compound	case	theory	remark	result
amorphous In-Ga mixed oxide with a molar In-to-Ga ratio of 2:1	O atom (bonded to 2 In and 1 Ga; to 2 In and 2 Ga without the defect; 3.19 Å from the defect) at an O vacancy holding two H (charge +2; as one H on metal and a hydroxyl; the missing O was bonded to 2 In and 1 Ga; nearest metals Ga at 1.9 Å, In at 2.2 Å, In at 2.2 Å, In at 3.4 Å and In at 3.7 Å)	DFT (r2SCAN)	such values missed their lab check; a learned potential made the glass	C_Q (e²qQ/h) of ¹⁷O 3.67 MHz; ηQ 0.25
amorphous In-Ga mixed oxide with a molar In-to-Ga ratio of 3:1	O atom (bonded to 4 In; 2.47 Å from the defect) at interstitial H (charge +1; as a hydroxyl; nearest metals In at 2.4 Å, In at 2.6 Å, In at 2.6 Å, In at 2.8 Å and In at 2.9 Å)	LAK on r²SCAN geometries	such values missed their lab check; a learned potential made the glass	C_Q (e²qQ/h) of ¹⁷O -1.81 MHz
amorphous In-Zn mixed oxide with a molar In-to-Zn ratio of 2:1	O atom (bonded to 2 In and 2 Zn; 2.89 Å from the defect) at interstitial H (charge -1; as a hydroxyl; nearest metals Zn at 2.1 Å, Zn at 2.4 Å, In at 2.7 Å, In at 2.8 Å and In at 2.9 Å)	DFT (r2SCAN)	such values missed their lab check; a learned potential made the glass; it may ionize in a larger cell; metals trap two of the electrons, and in HSE06 such forms are almost never as stable as charge +1	C_Q (e²qQ/h) of ¹⁷O -1.74 MHz; ηQ 0.50
amorphous In-Ga mixed oxide with a molar In-to-Ga ratio of 1:1	O atom (bonded to 2 In and 1 Ga; 3.08 Å from the defect) at an O vacancy holding one H (charge +1; as H on metal; the missing O was bonded to 3 In and 1 Ga; nearest metals In at 2.0 Å, In at 2.1 Å, Ga at 2.4 Å, In at 2.6 Å and In at 3.8 Å)	HSE06 on r²SCAN geometries	such values missed their lab check; a learned potential made the glass	C_Q (e²qQ/h) of ¹⁷O 4.89 MHz
non-crystalline In–Ga–Zn oxide with [In]:[Ga]:[Zn] = 2:1:3	O atom (bonded to 1 In and 4 Zn; 2.83 Å from the defect) at interstitial H (charge -1; as H on metal; nearest metals Zn at 1.7 Å, Zn at 1.9 Å, Zn at 2.5 Å, Zn at 2.8 Å and Zn at 3.1 Å)	HSE06 on r²SCAN geometries	such values missed their lab check; a learned potential made the glass; usually not the lowest form at this charge; includes a lasting rearrangement of the glass	C_Q (e²qQ/h) of ¹⁷O 1.82 MHz
amorphous In-Ga-Zn oxide (In:Ga:Zn = 3:1:2)	O atom (bonded to 1 In, 1 Ga and 2 Zn; 3.20 Å from the defect) at an O vacancy (charge +2; the missing O was bonded to 2 In, 1 Ga and 1 Zn; nearest metals In at 2.0 Å, Ga at 2.1 Å, In at 2.6 Å, Zn at 2.8 Å and Zn at 3.2 Å)	DFT (r2SCAN)	such values missed their lab check; a learned potential made the glass; includes a lasting rearrangement of the glass; the sign means little, as η is near 1	C_Q (e²qQ/h) of ¹⁷O 1.73 MHz; ηQ 0.91
amorphous In-Zn oxide (In:Zn = 1:2)	O atom (bonded to 1 In and 3 Zn; 3.55 Å from the defect) at an O vacancy holding one H (charge -1; as H on metal; the missing O was bonded to 4 Zn; nearest metals Zn at 1.8 Å, Zn at 1.8 Å, Zn at 2.0 Å, Zn at 2.1 Å and Zn at 2.9 Å)	LAK on r²SCAN geometries	such values missed their lab check; a learned potential made the glass; it may ionize in a larger cell; metals trap two of the electrons, and in HSE06 such forms are almost never as stable as charge +1	C_Q (e²qQ/h) of ¹⁷O -0.96 MHz
amorphous In-Ga oxide (In:Ga = 1:2)	O atom (bonded to 2 In and 2 Ga at 1.86 to 2.32 Å), defect-free, quenched sample 5	LAK on r²SCAN geometries	such values missed their lab check; a learned potential made the glass	C_Q (e²qQ/h) of ¹⁷O 1.90 MHz